When Hf3SnH (Pm-3m) is calculated with GGA-PBEsol, the density of states within about 0.2 eV of the Fermi level is 0.918 states/eV per atom, the shear modulus (Hill average) is 32.70 GPa, the Young's modulus (Hill average) is 90.43 GPa, the elastic constant C11 is 136.3 GPa, the elastic constant C12 is 124.7 GPa and the elastic constant C44 is 83.38 GPa.
When Nb3Mo4 (R3m) is calculated with HSE, the density of states within about 0.2 eV of the Fermi level is 0.428 states/eV per atom.
When Cr4N (Cmmm) (external pressure of 7.5 GPa) is calculated with mBEEF, the density of states within about 0.2 eV of the Fermi level is 1.112 states/eV per atom.
We ran rev-vdW-DF2 on Ba2CoAuN (P4/mmm) (external pressure of 1.5 GPa) and found that its density of states within about 0.2 eV of the Fermi level is 0.468 states/eV per atom.
When TiRuCN (I-4m2) is calculated with GGA-PBEsol, the density of states within about 0.2 eV of the Fermi level is 0.680 states/eV per atom.
We ran LDA on Ge4Si3C (Pm) and found that its density of states within about 0.2 eV of the Fermi level is 0.121 states/eV per atom.
We ran GAM on LiRh2Mg (Fm-3m) and found that its density of states within about 0.2 eV of the Fermi level is 1.225 states/eV per atom, its mean Fermi velocity is 3.163 10⁵ m/s, its shear modulus (Hill average) is 34.10 GPa, its Young's modulus (Hill average) is 90.53 GPa, its elastic constant C11 is 114.0 GPa and its elastic constant C12 is 74.25 GPa.
We ran GGA-PBEsol on half-Heusler TiNiSb and found that its density of states within about 0.2 eV of the Fermi level is 1.191 states/eV per atom, its mean Fermi velocity is 2.388 10⁵ m/s, its Drude plasma energy (mean over directions) is 3.636 eV and its resistivity times mean free path, ρλ (mean over directions) is 10.67 10⁻¹⁶ Ω m².
We ran N12 on Nb6Mo (C2/m) and found that its density of states within about 0.2 eV of the Fermi level is 1.214 states/eV per atom.
When NbW2MoC4 (Cmm2) is calculated with r2SCAN+SOC, the density of states within about 0.2 eV of the Fermi level is 0.356 states/eV per atom.
We ran HSE on ZrPtAl (P-62m) and found that its density of states within about 0.2 eV of the Fermi level is 0.197 states/eV per atom.
We ran BEEF-vdW on PtCu2Al (F-43m) and found that its density of states within about 0.2 eV of the Fermi level is 0.324 states/eV per atom, its mean Fermi velocity is 10.12 10⁵ m/s, its Drude plasma energy (mean over directions) is 8.040 eV and its resistivity times mean free path, ρλ (mean over directions) is 7.809 10⁻¹⁶ Ω m².
We ran OFR2 on Sc2PdAu3 (P4mm) and found that its density of states within about 0.2 eV of the Fermi level is 0.458 states/eV per atom.
We ran AM05 on V5Mo2 (I4/mmm) (external pressure of 5 GPa) and found that its density of states within about 0.2 eV of the Fermi level is 1.179 states/eV per atom.
When InAu2Sb (R-3m) (+1.6% [1-100] uniaxial strain) is calculated with HSE, the density of states within about 0.2 eV of the Fermi level is 0.389 states/eV per atom, the mean Fermi velocity is 12.15 10⁵ m/s, the energy relative to the unstrained cell is -0.254 meV/atom and the uniaxial stress, positive in tension is -0.054 GPa.
We ran LAK on Co5Pd (P-3m1) (external pressure of 10 GPa) and found that its density of states within about 0.2 eV of the Fermi level is 0.668 states/eV per atom, its spin polarisation near the Fermi level is -63.52 % and its largest spin moment on one atom is 1.995 μB.
We ran LDA+SOC on MgAgZn2 (P4/mmm) (on the lattice of MgPdZn2) and found that its density of states within about 0.2 eV of the Fermi level is 0.275 states/eV per atom and its mean Fermi velocity is 11.53 10⁵ m/s.
When AuCa (Cmcm) is calculated with WC, the density of states within about 0.2 eV of the Fermi level is 0.544 states/eV per atom.
We ran GGA-PBEsol on In2B3P3As2 (R3m) and found that its density of states within about 0.2 eV of the Fermi level is 0.270 states/eV per atom.
When Ag5Cu3 (P4/mmm) (+1.5% axial strain along [110] at fixed cross-section) is calculated with r2SCAN+D4, the density of states within about 0.2 eV of the Fermi level is 0.266 states/eV per atom, the energy relative to the unstrained cell is 1.581 meV/atom and the uniaxial stress, positive in tension is 2.321 GPa.
We ran GGA-PBEsol on TiRhNi2 (I4/mmm) and found that its density of states within about 0.2 eV of the Fermi level is 1.121 states/eV per atom, its mean Fermi velocity is 1.885 10⁵ m/s, its spin polarisation near the Fermi level is -31.23 %, its shear modulus (Hill average) is 98.14 GPa, its Young's modulus (Hill average) is 256.8 GPa and its elastic constant C11 is 306.8 GPa.
We ran optB86b-vdW on TiNb3B4 (Pmm2) and found that its density of states within about 0.2 eV of the Fermi level is 0.283 states/eV per atom.
We ran LDA on Ir2CuAl4 (R-3m) and found that its density of states within about 0.2 eV of the Fermi level is 0.264 states/eV per atom.
We ran GGA-PBEsol on Cu2In2SnSb (P-4m2) and found that its density of states within about 0.2 eV of the Fermi level is 0.337 states/eV per atom, its shear modulus (Hill average) is 16.22 GPa, its Young's modulus (Hill average) is 45.28 GPa, its elastic constant C11 is 93.78 GPa, its elastic constant C12 is 75.38 GPa and its elastic constant C13 is 50.94 GPa.